DFT results

| Compound | Symmetry | Case | Theory | Calculated band gap [eV] |
|---|---|---|---|---|
| Ni₃In₂Te₂ | R-3m | - | r²SCAN+rVV10 | 0.00 |
| GaAl₃P₂As₂ | Pmm2 | at 6 GPa | r²SCAN50 | 4.05 |